{"formula": "zinc selenide ZnSe", "case": "pair made of a nitrogen-on-selenium substitution and a chlorine-on-selenium substitution, net charge 0 e", "xc": "DFT-r2SCAN", "remark": "such values missed their lab check, which had only other elements", "initial-state Se 3d core-level binding-energy shift relative to the perfect crystal, averaged over 4 atoms 5.2 Å from the defect center [eV]": -0.15, "defect-induced change in the 3d binding energy of one selenium atom 6.0 Å from the center of the defect (initial-state model, relative to the perfect crystal) [eV]": -0.14}